Computed values

formula; symmetry; system; functional; lowest optical phonon at the zone centre (negative if imaginary) [cm⁻¹]
Sc2TiBiO6; R3; -; SevenNet-0 (machine-learned potential); 66.27
α2-AlTi₃; -; -2.25% biaxial strain parallel to (0001); MACE-MPA-0 (machine-learned potential); 126.2
PbCsClI₂; #47; -; PET-OMAD-S (machine-learned potential); -39.79
cubic SrTiO3; Pm-3m; -1% biaxial strain in the (111) plane; DFT-PBEsol; -37.09